ZrFe₅Si₃ (No. 123) by r2SCAN -> formation energy -0.40 eV/atom
Ti₅Pd₄P₄ (No. 87) by r2SCAN -> formation energy -1.02 eV/atom
wurtzite InAs (P63mc) by r2SCAN+rVV10 -> formation energy -0.35 eV/atom; vs expt.: InAs (F-43m): formation enthalpy = -58.6 kJ/mol (298 K)
BaSbO3 (Fm-3m) by r2SCAN -> formation energy -2.20 eV/atom
Fe₇Ni₃ (No. 12), nonmagnetic calculation by r2SCAN -> formation energy 0.62 eV/atom
chalcopyrite BeSiN2 (I-42d) by r2SCAN -> formation energy -1.40 eV/atom
Hf3ZrO8 (I-42m) by r2SCAN+rVV10 -> formation energy -3.81 eV/atom
CrMnSb2 (P-3m1) by r2SCAN -> formation energy -0.19 eV/atom
BSe₂ (No. 14) by HSE06+D3 -> formation energy -0.14 eV/atom
testibiopalladite (PdSbTe) by PBEsol -> formation energy -0.40 eV/atom
Y₃InO₆ (No. 148) by r2SCAN -> formation energy -3.36 eV/atom
ordered Hf₀.₇₅Ti₀.₂₅N (No. 65) by r2SCAN -> formation energy -1.88 eV/atom
Na6CeO5 (I4mm) by r2SCAN -> formation energy -2.01 eV/atom
Ti₂CAs (No. 194), nonmagnetic calculation by r2SCAN -> formation energy -1.01 eV/atom
C14 TiZn2 (P63/mmc) by PBEsol -> formation energy -0.22 eV/atom
Fe₁₃Ga₃ (No. 221) by r2SCAN -> formation energy -0.08 eV/atom
Ga₂Al₄O₉ (No. 165) by r2SCAN -> formation energy -2.89 eV/atom
Ca₂MnO₄ (No. 139) by r2SCAN -> formation energy -2.81 eV/atom
Mn₃FeCo₄ (No. 123) by r2SCAN -> formation energy -0.16 eV/atom
Ca₃Ni₇B₂ (No. 166) by r2SCAN -> formation energy -0.32 eV/atom
Ag2GaBO4 (I-4) by r2SCAN -> formation energy -1.48 eV/atom
Ca₂BiO₂(AsO₄) (No. 36) by r2SCAN+rVV10 -> formation energy -2.35 eV/atom
Ni6AlGe (Fm-3m) by r2SCAN -> formation energy -0.33 eV/atom
Fe₁₁Ti₅O₂₄ (No. 1) by r2SCAN+U -> formation energy -2.24 eV/atom
MgNi₃H₆ (No. 146) by r2SCAN -> formation energy -0.10 eV/atom
ThSi (Cmcm), no spin by r2SCAN -> formation energy -0.70 eV/atom; vs expt.: ThSi (orthorhombic, Pnma): formation enthalpy = -0.6633 eV/atom (298 K)
half-Heusler ZrPdGe (No. 216) by r2SCAN -> formation energy -0.85 eV/atom
LaMn2Si2 (I4/mmm) by r2SCAN -> formation energy -0.63 eV/atom
ScMn6GaGe5 (P-6m2) by r2SCAN -> formation energy -0.28 eV/atom
YCo₂Ge₂ (No. 139) by r2SCAN -> formation energy -0.56 eV/atom
NbVCl₆ (No. 162) by r2SCAN+U+rVV10 -> formation energy -1.52 eV/atom
CoMnV₄O₁₂ (No. 12) by r2SCAN+U -> formation energy -2.23 eV/atom